Si0.5Ge0.5(100) 2×1 with a single H bonded to each dimer atom, etch step (*Si)2(*SiH)GeH + Cl2(g) → (*Si)2GeHCl + *SiHCl (Cl2 breaking the Ge-Si dimer bond), 1.22 nm² cell, Ge site starting with one 1.54 Å bond to H and 2.40, 2.41 and 2.44 Å bonds to Si by HSE06-D3(BJ)//r2SCAN+rVV10 with a ωB97M-V cluster correction (remark: r2SCAN+rVV10 missed its lab check on barriers; a lower path may exist; one random arrangement of the alloy) => activation barrier (from the adsorbed state) 0.84 eV, transition-state energy (relative to the separated reactants) 0.66 eV, reverse barrier 3.94 eV, overall barrier (largest rise from any state to a later one) 0.84 eV
hydrogen-covered Si(001)-(2×1) surface, apart from the reaction site, with one carbon atom in the nearest equivalent top-layer site that has no bond to the reaction site, reaction SiHCl3(g) → SiHCl2* + Cl* (dissociative adsorption) at the two atoms of one dimer (bare Si and bare Si), slab model with a 2.36 nm² lateral cell by RPBE//r2SCAN+rVV10 (remark: r2SCAN+rVV10 missed its lab check on barriers) => activation barrier (from the adsorbed state) 0.13 eV, transition-state energy (relative to the separated reactants) 0.41 eV, reverse barrier 2.00 eV, overall barrier (largest rise from any state to a later one) 0.41 eV
Mo (110), bare, reaction Ru(EtCp)2 → Ru(EtCp)* + EtCp* (Ru(EtCp)2 = bis(ethylcyclopentadienyl)ruthenium), 1.12 nm² of surface per supercell by r2SCAN+rVV10 (remark: this method missed its lab check on barriers; a higher saddle may lie on the way; crowded by its periodic images; the adsorbed molecule has a nearly broken bond) => activation barrier (from the adsorbed state) 0.92 eV
β-Si3N4(0001) with 6.0 surface OH and 6.0 surface NH species per square nanometre, reaction O-H* + SiMe3(NMe2) → O-SiMe3* + HNMe2 (first ligand exchange), slab model with a 1.50 nm² lateral cell by ωB97M-V//r2SCAN+rVV10 (remark: r2SCAN+rVV10 missed its lab check on barriers) => activation barrier (from the adsorbed state) 0.44 eV, transition-state energy (relative to the separated reactants) -0.44 eV, reverse barrier (from the adsorbed products) 1.34 eV, overall barrier (largest rise from any state to a later one, desorption included) 0.79 eV
clean Si(001)-2×1 treated in a periodic cell of four dimers, reaction BH3(g) → BH2* + H* (dissociative adsorption) at the two atoms of one dimer (bare Si and bare Si), slab model with a 1.18 nm² lateral cell by HSE06-D3(BJ)//r2SCAN+rVV10 (remark: r2SCAN+rVV10 missed its lab check on barriers) => activation barrier (from the adsorbed state) 0.08 eV, transition-state energy (relative to the separated reactants) -2.06 eV, reverse barrier 0.02 eV
amorphous Al2O3 with 7.2×10¹⁴ OH/cm², reaction C8H17S* + H* → OctSH at a full inhibitor layer of 1-octanethiol (bound by OctSH + OH* → C8H17S* + H2O; 4.5 per nm²), 1.11 nm² of surface per supercell by HSE06-D3(BJ)//r2SCAN+rVV10 (remark: r2SCAN+rVV10 missed its lab check on layers' densities and losses; one patch of a glass that a learned potential made; the saddle may be that of another motion; the slab has a lower form) => activation barrier 1.23 eV
hydroxylated α-cristobalite SiO2(101) (4.9 OH/nm², single silanols), etch step (*O)3SiCl + H2O(g) → (*O)2SiCl(OH) + *OH (H2O breaking the Si-O back bond), simulation box with 1.63 nm² in-plane area by rev-vdW-DF2//r2SCAN+rVV10 (remark: r2SCAN+rVV10 missed its lab check on barriers; a higher saddle may lie on the way) => activation barrier (from the adsorbed state) 1.62 eV, transition-state energy (relative to the separated reactants) 1.01 eV, reverse barrier 1.04 eV
H-covered 2×2 In0.5Ga0.5P(001) surface, reaction Mg(C5H5)2(g) + H* → MgC5H5* + C5H6(g) (exchange with a surface group; the molecule's C atom bonds to the surface group's H atom, and the rest of the molecule stays on the surface) at a surface P atom, 1 H/dimer, cell area 1.28 nm² by ωB97M-V//r2SCAN+rVV10 (remark: not checked against measurements; one random arrangement of the alloy) => activation barrier (from the adsorbed state) 1.08 eV, transition-state energy (relative to the separated reactants) 0.05 eV, reverse barrier (from the adsorbed products) 0.36 eV, overall barrier (largest rise from any state to a later one, desorption included) 1.14 eV
clean GaN(11-20), reaction Ge (adatom) + Ga (top layer) → Ge (top layer) + Ga (adatom) (an adatom's exchange into the top layer), 1.14 nm² cell by RPBE//r2SCAN+rVV10 (remark: not checked against measurements) => activation barrier 1.03 eV, reverse barrier 1.55 eV, overall barrier (largest rise from any state to a later one) 1.07 eV
clean (-111) facet of m-HfO2, ligand transfer O* + SO2Cl2 → O-SO2Cl* + Cl*, which hands Cl to a top Hf atom (originally bonded to 6 O), periodic surface cell, 1.31 nm² in area by rev-vdW-DF2//r2SCAN+rVV10 (remark: not checked against measurements; the barrier may be largely the molecule's release from another site; the ligand ends on another atom) => activation barrier (from the adsorbed state) 0.33 eV, transition-state energy (relative to the separated reactants) -0.41 eV, reverse barrier 1.61 eV, overall barrier (largest rise from any state to a later one) 0.33 eV
otherwise clean (10-10)-oriented GaN surface, reaction H* + H* → H2(g) (recombinative desorption) at two top atoms that surface each other across a trough (Ga-H and N-H), slab model with a 1.32 nm² lateral cell by rev-vdW-DF2//r2SCAN+rVV10 (remark: r2SCAN+rVV10 missed its lab check on barriers) => activation barrier 1.31 eV, reverse barrier (from the adsorbed products) 0.13 eV, overall barrier (largest rise from any state to a later one, desorption included) 1.31 eV
amorphous TiO2 with 4.1 OH per nm², reaction HfCpCl3 → Hf(C5H5)Cl2* + Cl* (HfCpCl3 = trichloro(cyclopentadienyl)hafnium), 1.46 nm² cell by HSE06-D3(BJ)//r2SCAN+rVV10 (remark: r2SCAN+rVV10 missed its lab check on barriers; one patch of a glass that a learned potential made; the saddle may be that of another motion) => activation barrier (from the adsorbed state) 0.36 eV, transition-state energy (relative to the separated reactants) -1.66 eV
pristine TiO2-terminated (001) facet of SrTiO3 in its tetragonal phase, etch step *TiF2 + HF(g) → *TiF2-F + H (on 1 O) (HF splitting its H-F bond; once the site has reacted with 2 HF), periodic surface cell, 1.21 nm² in area by rev-vdW-DF2//r2SCAN+rVV10 (remark: not checked against measurements; a barrierless path may exist; a lower path may exist; the reference surface relaxed to a lower form) => activation barrier (from an intermediate) 0.37 eV, transition-state energy (relative to the separated reactants) -0.28 eV
β-phase ZrF4(-111), ligand transfer F* + Hacac → acac* + HF, which hands acac to a top Zr atom (originally bonded to 6 F), periodic surface cell, 1.80 nm² in area by r2SCAN+rVV10 (remark: this method missed its lab check on barriers; a higher saddle may lie on the way; the barrier may be largely the molecule's release from another site) => activation barrier (from the adsorbed state) 0.98 eV, transition-state energy (relative to the separated reactants) -0.59 eV, reverse barrier (from the adsorbed products) 0.06 eV, overall barrier (largest rise from any state to a later one, desorption included) 1.17 eV
Ge(100)-(2×1), with one Br on each dimer atom, etch step (*Ge)2(*GeBr)GeBr → the surface without it + GeBr2(g) (GeBr2 leaving, with its neighbour's Br), 1.28 nm² cell by r2SCAN+rVV10 (remark: this method missed its lab check on barriers; for the first to leave a perfect terrace) => activation barrier 3.08 eV, reverse barrier (from the adsorbed products) 0.14 eV, overall barrier (largest rise from any state to a later one, desorption included) 3.81 eV
model native oxide of Cu: Cu2O(100), bridging OH coverage 5.6 per nm², reaction O-H* + Ta(NMe2)5 → O-Ta(NMe2)4* + HNMe2 (Ta(NMe2)5 = pentakis(dimethylamido)tantalum), 1.43 nm² of surface per supercell by HSE06-D3(BJ)//r2SCAN+rVV10 (remark: r2SCAN+rVV10 missed its lab check on barriers) => activation barrier (from the adsorbed state) 0.36 eV, transition-state energy (relative to the separated reactants) -0.95 eV